cubic TiSrO3, uniaxially strained by +1% along [111] by LDA => calculated bandgap energy 1.82 eV; vs lab value: unstrained TiSrO3 (Pm-3m): band gap 3.2 eV (298 K)